Computed values

- α-cristobalite SiO2(101) with 4.9 single silanols per nm², band of the Hf-Cl stretch of Cl bonded to Hf (mixed with the torsion of OH bonded to Si; one mode per cell) at the reacting site after the step O-HfCl3* + O → O-HfOCl2* + Cl (earlier: HfCl4 binds at O-H and loses Cl as HCl), 1.6 nm² cell: r2SCAN+rVV10 (remark: the product may have lower forms; less sure, as it couples to atoms that were held) relative contribution of the named vibration to the band 71 %